Relaxed structures from a DFT study of the gas-phase oxidative addition Ru(CH2CHCHCH2)(CO)2 + CH3OH → RuH(CH2CHCHCH2)(CH3O)(CO)2

They can include metastable forms and fragments. Learned potentials proposed many of the starting structures.

A free molecule (7 C, 10 H, 3 O and 1 Ru atoms, singlet), relaxed in ωB97X-D3(BJ):
21
pbc="F F F"
Ru -0.29 0.44 -0.457
C 0.157 0.383 1.825
H 0.346 -0.691 1.748
H -0.58 0.722 2.556
C 0.969 1.319 1.225
H 0.832 2.374 1.486
C 1.878 1.064 0.105
H 2.312 1.957 -0.356
C 2.054 -0.151 -0.506
H 2.638 -0.193 -1.429
H 1.77 -1.101 -0.045
C -1.396 -2.254 0.297
H -2.21 -2.164 -0.452
H -1.195 -3.334 0.435
H -1.806 -1.867 1.257
O -0.219 -1.611 -0.091
C -0.66 2.229 -0.907
O -0.966 3.296 -1.191
C -0.758 -0.182 -2.18
O -1.044 -0.606 -3.196
H -1.83 0.369 -0.124

The reactants' complex (7 C, 10 H, 3 O and 1 Ru atoms, singlet), relaxed in ωB97X-D3(BJ):
21
pbc="F F F"
Ru 0.031 -0.04 -0.388
C 0.542 -1.682 -1.593
H -0.312 -2.342 -1.784
H 1.161 -1.533 -2.485
C 1.254 -1.827 -0.332
H 2.345 -1.817 -0.254
C 0.459 -1.803 0.832
H 0.949 -1.706 1.807
C -0.967 -1.654 0.695
H -1.527 -1.488 1.624
H -1.504 -2.281 -0.024
C -1.476 0.545 -1.356
O -2.381 0.758 -2.032
C 1.293 1.085 -1.246
O 2.063 1.745 -1.785
C -0.187 2.677 1.297
H 0.818 2.951 0.952
H -0.923 2.982 0.535
H -0.394 3.187 2.252
O -0.191 1.257 1.476
H -1.054 0.986 1.81
